## In$_{4}$SrBa$_{3}$N$_{4}$ (I4mm)
PET-OMAD-S (machine-learned potential) results
Hill shear modulus: 13.30 GPa
isotropic Young's modulus in the Voigt–Reuss–Hill (VRH) scheme: 36.83 GPa
highest Γ-point phonon frequency of the simulation cell: 559.0 cm-1
SrInN–BaInN mixing energy (P4/nmm endmembers as reference): 13.99 meV atom⁻¹
isotropic Poisson ratio (VRH): 0.384
longitudinal sound velocity v$_{l}$ (polycrystalline): 3.377 km s⁻¹

## Cu2InGaTe2Se2 (P1)
PBEsol results
Hill shear modulus: 24.46 GPa
isotropic Young's modulus in the Voigt–Reuss–Hill (VRH) scheme: 64.51 GPa
isotropic Poisson ratio (VRH): 0.319
longitudinal sound velocity v$_{l}$ (polycrystalline): 3.934 km s⁻¹
v$_{t}$ (polycrystal): 2.029 km s⁻¹
θ$_{D}$^el: 230.3 K

## GaAu$_{2}$CdBa (I$\bar{4}$m2)
PET-OMat-S (machine-learned potential) results
Hill shear modulus: 11.74 GPa
isotropic Young's modulus in the Voigt–Reuss–Hill (VRH) scheme: 32.73 GPa
elastic stiffness coefficient c$_{11}$: 64.06 GPa
elastic stiffness coefficient c$_{12}$: 46.55 GPa
elastic stiffness coefficient c$_{13}$: 43.66 GPa
elastic stiffness coefficient c$_{33}$: 67.34 GPa

## BiAgSrBa (F$\bar{4}$3m)
PET-OMAD-S (machine-learned potential) results
Hill shear modulus: 17.41 GPa
isotropic Young's modulus in the Voigt–Reuss–Hill (VRH) scheme: 44.10 GPa
elastic stiffness coefficient c$_{11}$: 58.94 GPa
elastic stiffness coefficient c$_{12}$: 17.81 GPa
elastic stiffness coefficient c$_{44}$: 15.57 GPa
isotropic Poisson ratio (VRH): 0.267

## AgScS$_{2}$ (P3m1)
SevenNet-0 (machine-learned potential) results
Hill shear modulus: 16.45 GPa
isotropic Young's modulus in the Voigt–Reuss–Hill (VRH) scheme: 45.35 GPa
elastic stiffness coefficient c$_{11}$: 89.35 GPa
elastic stiffness coefficient c$_{12}$: 44.49 GPa
elastic stiffness coefficient c$_{13}$: 49.36 GPa
elastic stiffness coefficient c$_{33}$: 94.69 GPa

## IrNiGeSi (Pmn21)
PET-OMat-S (machine-learned potential) results
Hill shear modulus: 70.33 GPa
isotropic Young's modulus in the Voigt–Reuss–Hill (VRH) scheme: 184.7 GPa
isotropic Poisson ratio (VRH): 0.313
longitudinal sound velocity v$_{l}$ (polycrystalline): 5.024 km s⁻¹
v$_{t}$ (polycrystal): 2.623 km s⁻¹
θ$_{D}$^el: 360.1 K

## Ta$_{2}$Nb (Fd$\bar{3}$m)
PET-MAD-S 1.6 (machine-learned potential) results
Hill shear modulus: 55.78 GPa
isotropic Young's modulus in the Voigt–Reuss–Hill (VRH) scheme: 149.2 GPa
elastic stiffness coefficient c$_{11}$: 240.0 GPa
elastic stiffness coefficient c$_{12}$: 108.8 GPa
elastic stiffness coefficient c$_{44}$: 50.07 GPa
isotropic Poisson ratio (VRH): 0.337

## CoMnCrSi (F$\bar{4}$3m)
SevenNet-0 (machine-learned potential) results
Hill shear modulus: 39.19 GPa
isotropic Young's modulus in the Voigt–Reuss–Hill (VRH) scheme: 109.5 GPa
elastic stiffness coefficient c$_{11}$: 205.7 GPa
elastic stiffness coefficient c$_{12}$: 164.0 GPa
elastic stiffness coefficient c$_{44}$: 59.70 GPa
isotropic Poisson ratio (VRH): 0.397

## PbCoTi$_{2}$ (F$\bar{4}$3m)
EAM (force field) results
Hill shear modulus: 13.46 GPa
isotropic Young's modulus in the Voigt–Reuss–Hill (VRH) scheme: 38.90 GPa
elastic stiffness coefficient c$_{11}$: 125.1 GPa
elastic stiffness coefficient c$_{12}$: 113.4 GPa
elastic stiffness coefficient c$_{44}$: 23.30 GPa
isotropic Poisson ratio (VRH): 0.445

## AlNaAsH (P6$_{3}$mc)
PET-OMat-S (machine-learned potential) results
Hill shear modulus: 22.28 GPa
isotropic Young's modulus in the Voigt–Reuss–Hill (VRH) scheme: 55.08 GPa
elastic stiffness coefficient c$_{11}$: 91.20 GPa
elastic stiffness coefficient c$_{12}$: 25.84 GPa
elastic stiffness coefficient c$_{13}$: 17.43 GPa
elastic stiffness coefficient c$_{33}$: 38.77 GPa

## Na$_2$ScSbSe$_4$ (P2/m, #10)
PBEsol results
Hill shear modulus: 26.11 GPa
isotropic Young's modulus in the Voigt–Reuss–Hill (VRH) scheme: 64.99 GPa
isotropic Poisson ratio (VRH): 0.245
longitudinal sound velocity v$_{l}$ (polycrystalline): 4.106 km s⁻¹
v$_{t}$ (polycrystal): 2.387 km s⁻¹

## InNaGeF$_{6}$ (P312)
PET-MAD-S 1.6 (machine-learned potential) results
Hill shear modulus: 6.47 GPa
isotropic Young's modulus in the Voigt–Reuss–Hill (VRH) scheme: 17.92 GPa
elastic stiffness coefficient c$_{11}$: 41.34 GPa
elastic stiffness coefficient c$_{12}$: 29.77 GPa
elastic stiffness coefficient c$_{13}$: 18.17 GPa
elastic stiffness coefficient c$_{33}$: 29.73 GPa

## Pb$_{2}$Al$_{2}$KCs (P4mm)
r2SCAN results
Hill shear modulus: 8.70 GPa
isotropic Young's modulus in the Voigt–Reuss–Hill (VRH) scheme: 21.82 GPa
elastic stiffness coefficient c$_{11}$: 42.24 GPa
elastic stiffness coefficient c$_{12}$: 12.38 GPa
elastic stiffness coefficient c$_{13}$: 7.93 GPa
elastic stiffness coefficient c$_{33}$: 13.62 GPa

## Na3TaSeS3 (Cm)
SevenNet-0 (machine-learned potential) results
Hill shear modulus: 3.37 GPa
isotropic Young's modulus in the Voigt–Reuss–Hill (VRH) scheme: 9.60 GPa
highest Γ-point phonon frequency of the simulation cell: 431.2 cm-1
Na$_{3}$TaS$_{4}$–Na$_{3}$TaSe$_{4}$ mixing energy (I$\bar{4}$2m endmembers as reference): -3.680 meV atom⁻¹
isotropic Poisson ratio (VRH): 0.423
longitudinal sound velocity v$_{l}$ (polycrystalline): 2.921 km s⁻¹

## BaPtAuIn (R3m)
SevenNet-l3i5 (machine-learned potential) results
Hill shear modulus: 17.00 GPa
isotropic Young's modulus in the Voigt–Reuss–Hill (VRH) scheme: 46.09 GPa
elastic stiffness coefficient c$_{11}$: 93.62 GPa
elastic stiffness coefficient c$_{12}$: 58.56 GPa
elastic stiffness coefficient c$_{13}$: 30.20 GPa
elastic stiffness coefficient c$_{33}$: 69.97 GPa

## Zn$_{3}$MgSe$_{3}$Te (Pmm2)
PET-OMAD-S (machine-learned potential) results
Hill shear modulus: 21.68 GPa
isotropic Young's modulus in the Voigt–Reuss–Hill (VRH) scheme: 57.38 GPa
isotropic Poisson ratio (VRH): 0.323
longitudinal sound velocity v$_{l}$ (polycrystalline): 4.109 km s⁻¹
v$_{t}$ (polycrystal): 2.100 km s⁻¹
θ$_{D}$^el: 240.5 K

## Zn$_{2}$La$_{3}$Si (Cmmm)
PET-OMat-S (machine-learned potential) results
Hill shear modulus: 23.28 GPa
isotropic Young's modulus in the Voigt–Reuss–Hill (VRH) scheme: 60.59 GPa
isotropic Poisson ratio (VRH): 0.301
longitudinal sound velocity v$_{l}$ (polycrystalline): 3.674 km s⁻¹
v$_{t}$ (polycrystal): 1.959 km s⁻¹
θ$_{D}$^el: 219.2 K

## AuPt$_{2}$Y$_{2}$ (Immm)
PBEsol results
Hill shear modulus: 35.55 GPa
isotropic Young's modulus in the Voigt–Reuss–Hill (VRH) scheme: 97.48 GPa
intraband plasma frequency ω$_{p}$ (isotropic average): 3.751 eV
(ρλ)_avg over directions: 19.38 10⁻¹⁶ Ω m²
isotropic Poisson ratio (VRH): 0.371
longitudinal sound velocity v$_{l}$ (polycrystalline): 3.758 km s⁻¹

## Rb3MoO3F3 (R3)
PBEsol results
Hill shear modulus: 12.63 GPa
isotropic Young's modulus in the Voigt–Reuss–Hill (VRH) scheme: 33.47 GPa
elastic stiffness coefficient c$_{11}$: 54.12 GPa
elastic stiffness coefficient c$_{12}$: 29.33 GPa
elastic stiffness coefficient c$_{13}$: 23.75 GPa

## ScMnNi4 (F-43m)
MACE-MPA-0 (machine-learned potential) results
Hill shear modulus: 60.47 GPa
isotropic Young's modulus in the Voigt–Reuss–Hill (VRH) scheme: 158.8 GPa
elastic stiffness coefficient c$_{11}$: 207.9 GPa
elastic stiffness coefficient c$_{12}$: 109.0 GPa
elastic stiffness coefficient c$_{44}$: 69.16 GPa
isotropic Poisson ratio (VRH): 0.314

## Y3SbBi2 (P-3m1)
MACE-MPA-0 (machine-learned potential) results
Hill shear modulus: 31.34 GPa
isotropic Young's modulus in the Voigt–Reuss–Hill (VRH) scheme: 78.65 GPa
elastic stiffness coefficient c$_{11}$: 92.94 GPa
elastic stiffness coefficient c$_{12}$: 28.95 GPa
elastic stiffness coefficient c$_{13}$: 39.05 GPa
elastic stiffness coefficient c$_{33}$: 81.50 GPa

## Ag$_2$CdVTe$_4$ (I$\bar{4}$2m, #121)
PET-OMat-S (machine-learned potential) results
Hill shear modulus: 8.95 GPa
isotropic Young's modulus in the Voigt–Reuss–Hill (VRH) scheme: 24.98 GPa
elastic stiffness coefficient c$_{11}$: 47.38 GPa
elastic stiffness coefficient c$_{12}$: 36.57 GPa
elastic stiffness coefficient c$_{13}$: 35.45 GPa
elastic stiffness coefficient c$_{33}$: 47.47 GPa

## YTi2Ru3 (P4/mmm)
PET-OMat-S (machine-learned potential) results
Hill shear modulus: 69.66 GPa
isotropic Young's modulus in the Voigt–Reuss–Hill (VRH) scheme: 183.0 GPa
elastic stiffness coefficient c$_{11}$: 293.7 GPa
elastic stiffness coefficient c$_{12}$: 95.49 GPa
elastic stiffness coefficient c$_{13}$: 103.0 GPa
elastic stiffness coefficient c$_{33}$: 280.8 GPa

## FeLaRa$_{2}$O$_{6}$ (Fm$\bar{3}$m)
PBEsol results
remark: not the ground state
Hill shear modulus: 61.74 GPa
isotropic Young's modulus in the Voigt–Reuss–Hill (VRH) scheme: 160.8 GPa
elastic stiffness coefficient c$_{11}$: 247.8 GPa
elastic stiffness coefficient c$_{12}$: 79.53 GPa
elastic stiffness coefficient c$_{44}$: 50.10 GPa
maximum spin magnetic moment on a single atom: 2.304 μ_B